{"formula": "YPdCuGe2", "sg": "I-4m2", "xc": "r²SCAN", "remark": "metallic, and in good metals electrons carry most of the heat", "B/G": 2.42, "compressional wave velocity [km/s]": 4.88, "transverse elastic wave velocity vt [km/s]": 2.52, "average sound velocity [km/s]": 2.82, "θD [K]": 324, "theoretical minimum κL [W/(m·K)]": 0.82}
{"formula": "Cu2MnGeSe4", "sg": "Pmn21", "xc": "r²SCAN", "B/G": 2.64, "compressional wave velocity [km/s]": 4.25, "transverse elastic wave velocity vt [km/s]": 2.14, "average sound velocity [km/s]": 2.39, "θD [K]": 253, "theoretical minimum κL [W/(m·K)]": 0.60}
{"formula": "Y2CoRhO6", "sg": "P21/c", "xc": "r2SCAN+U", "B/G": 2.31, "compressional wave velocity [km/s]": 7.13, "transverse elastic wave velocity vt [km/s]": 3.74, "average sound velocity [km/s]": 4.18, "θD [K]": 563, "theoretical minimum κL [W/(m·K)]": 1.7}
{"formula": "YScO3", "sg": "Pnma", "xc": "r²SCAN", "B/G": 1.99, "compressional wave velocity [km/s]": 7.77, "transverse elastic wave velocity vt [km/s]": 4.26, "average sound velocity [km/s]": 4.75, "θD [K]": 613, "theoretical minimum κL [W/(m·K)]": 1.7}
{"formula": "AgPtPd2Sc4", "sg": "R-3m", "xc": "r²SCAN", "remark": "metallic, and in good metals electrons carry most of the heat", "B/G": 2.97, "compressional wave velocity [km/s]": 4.66, "transverse elastic wave velocity vt [km/s]": 2.24, "average sound velocity [km/s]": 2.52, "θD [K]": 285, "theoretical minimum κL [W/(m·K)]": 0.73}
{"formula": "La3Cu4Zn2", "sg": "C2/m", "xc": "r²SCAN", "remark": "metallic, and in good metals electrons carry most of the heat", "B/G": 4.69, "compressional wave velocity [km/s]": 3.45, "transverse elastic wave velocity vt [km/s]": 1.41, "average sound velocity [km/s]": 1.59, "θD [K]": 171, "theoretical minimum κL [W/(m·K)]": 0.45}
{"formula": "C12H17ClN2OS", "sg": "P-1", "xc": "r2SCAN+rVV10", "B/G": 2.69, "compressional wave velocity [km/s]": 3.55, "transverse elastic wave velocity vt [km/s]": 1.77, "average sound velocity [km/s]": 1.98, "θD [K]": 282, "theoretical minimum κL [W/(m·K)]": 0.90}
{"formula": "InCo3Ge2", "sg": "P6/mmm", "xc": "r²SCAN", "remark": "metallic, and in good metals electrons carry most of the heat", "B/G": 1.62, "compressional wave velocity [km/s]": 5.45, "transverse elastic wave velocity vt [km/s]": 3.17, "average sound velocity [km/s]": 3.52, "θD [K]": 428, "theoretical minimum κL [W/(m·K)]": 1.1}
{"formula": "Pt7Sr2O18", "sg": "P-1", "xc": "r²SCAN", "B/G": 2.02, "compressional wave velocity [km/s]": 4.94, "transverse elastic wave velocity vt [km/s]": 2.70, "average sound velocity [km/s]": 3.01, "θD [K]": 394, "theoretical minimum κL [W/(m·K)]": 1.1}
{"formula": "AuSr2P", "sg": "P2_1/m", "xc": "r2SCAN+rVV10", "B/G": 1.86, "compressional wave velocity [km/s]": 3.69, "transverse elastic wave velocity vt [km/s]": 2.06, "average sound velocity [km/s]": 2.30, "θD [K]": 227, "theoretical minimum κL [W/(m·K)]": 0.48}
{"formula": "Cu2MoO4(SeO3)", "sg": "P21/c", "xc": "r2SCAN+rVV10", "B/G": 2.32, "compressional wave velocity [km/s]": 4.58, "transverse elastic wave velocity vt [km/s]": 2.39, "average sound velocity [km/s]": 2.68, "θD [K]": 337, "theoretical minimum κL [W/(m·K)]": 0.93}
{"formula": "Ni5Fe3", "sg": "Cmmm", "xc": "r²SCAN", "remark": "metallic, and in good metals electrons carry most of the heat", "B/G": 2.17, "compressional wave velocity [km/s]": 6.12, "transverse elastic wave velocity vt [km/s]": 3.27, "average sound velocity [km/s]": 3.65, "θD [K]": 489, "theoretical minimum κL [W/(m·K)]": 1.4}